orthorhombic NbMoIr2Co4 in Amm2, #38; PBEsol+DMFT; largest lasting magnetic moment of any d shell in the paramagnetic regime 0.351 μB; highest instantaneous on-site magnetic moment of the d electrons 1.774 μB; quasiparticle mass enhancement 1.532
orthorhombic LaNi4Si in Cmmm, #65; PBEsol+DMFT; largest lasting magnetic moment of any d shell in the paramagnetic regime 0.071 μB; highest instantaneous on-site magnetic moment of the d electrons 1.010 μB; quasiparticle mass enhancement 1.315
tetragonal MnCu5As in P4/mmm, #123, at 20 GPa; PBEsol+DMFT; largest lasting magnetic moment of any d shell in the paramagnetic regime 3.436 μB; highest instantaneous on-site magnetic moment of the d electrons 3.579 μB
trigonal WVSSe3 in P3m1, #156; PBEsol+DMFT; largest lasting magnetic moment of any d shell in the paramagnetic regime 0.537 μB; highest instantaneous on-site magnetic moment of the d electrons 1.937 μB; quasiparticle mass enhancement 1.438
orthorhombic MnFe5PtCo in Amm2, #38; PBEsol+DMFT; largest lasting magnetic moment of any d shell in the paramagnetic regime 3.175 μB; highest instantaneous on-site magnetic moment of the d electrons 3.428 μB
hexagonal Ni3Fe in P63/mmc, #194; PBEsol+DMFT; largest lasting magnetic moment of any d shell in the paramagnetic regime 2.464 μB; highest instantaneous on-site magnetic moment of the d electrons 2.713 μB
Ti2CrCN2 in Fmm2, at 8 GPa; PBEsol+DMFT; largest lasting magnetic moment of any d shell in the paramagnetic regime 2.269 μB; highest instantaneous on-site magnetic moment of the d electrons 2.709 μB
hexagonal VGaO3 in P63/mmc, #194; PBEsol+DMFT; largest lasting magnetic moment of any d shell in the paramagnetic regime 1.965 μB; highest instantaneous on-site magnetic moment of the d electrons 2.140 μB